crystal & symmetry & theory & remark & Ba2GeSe2Te2–Ba2GeSe2S2 mixing energy (P21/m endmembers as reference) [meV/atom] \\
\hline
Ba4Ge2Se4TeS3 & Pm & MACE-MPA-0 (machine-learned potential) & doubtful: the cell and its end members may not have kept one structure & 5.516 \\